{"compound": "Cu₂CdO₄", "space_group": "No. 141", "method": "r²SCAN", "wavenumber of the most intense infrared band [cm-1]": 600, "integrated IR intensity (strongest peak) [km/mol]": 2230, "total infrared absorption intensity [km/mol]": 3095, "max. polar LO freq. [cm-1]": 698}